Computed values

[optB88-vdW//rev-vdW-DF2] the reaction AlH(acac)* → AlH* + acac* on Mo(110), acac: acetylacetonate (remark: the same calculation in rev-vdW-DF2 missed its lab check; DFT didn't follow the whole path): Ea from the adsorbed reactant = 0.69 eV
[rev-vdW-DF2] HCO(ads) → CO(ads) + H(ads) on NiSi(111) with mixed Ni/Si termination (remark: this method missed its lab check; a much lower path may exist): Ea from the adsorbed reactant = 1.47 eV